Task: estimate the PBEsol ΔSCF on r²SCAN+rVV10 geometries result for an O atom (in a molecule with no bond to the surface; bonded to H and O; accepting an H bond from O, donating an H bond to O; one of 2 alike) of intact adsorbed H2O2 on amorphous Al2O3 surface at a coverage of 7.2 OH per nm² (adsorption density 0.90 nm⁻²) (remark: one small patch, and a learned potential made the glass; the surface is metastable, as it has a lower form; less sure, as electrons probably drifted into a level that the hole pulls down).
Answer: core-level O 1s binding energy (from the vacuum level of the adsorbate-free surface, calibrated to one measured line) 538.57 eV and core-level O 1s binding-energy shift (relative to the substrate's own line) 2.52 eV

Task: estimate the HSE06 ΔSCF on r²SCAN+rVV10 geometries result for a surface O atom (bonded to Si, and to Sn of the adsorbate; 0.4 Å below the adsorbate-free surface's top heavy atom) beside reacted Sn(NMe2)4 (turned into C8H25N4Sn (with H from the slab, on O)) on amorphous SiO2 surface at a coverage of 4.1 OH per nm² (adsorption density 0.69 nm⁻²) (remark: its lab check passed, but had no case like this; one small patch, and a learned potential made the glass; the surface is metastable, as it has a lower form; other products may be lower).
Answer: core-level O 1s binding energy (from the vacuum level of the adsorbate-free surface, calibrated to one measured line) 536.37 eV and core-level O 1s binding-energy shift (relative to the substrate's own line) -1.80 eV

Q: What does HSE06 ΔSCF on r²SCAN+rVV10 geometries give for a surface O atom (bonded to 2 Hf, and to Zr of the adsorbate; level with the adsorbate-free surface's top heavy atom) beside intact adsorbed ZrCl4 on bare monoclinic HfO2(-111) (coverage 0.76 per nm²) (remark: its lab check passed, but had no case like this; partly dissociated, with a bond stretched by over 18%)?
A: The core-level O 1s binding energy (from the vacuum level of the adsorbate-free surface, calibrated to one measured line) is 535.64 eV and the core-level O 1s binding-energy shift (relative to the substrate's own line) is 0.16 eV.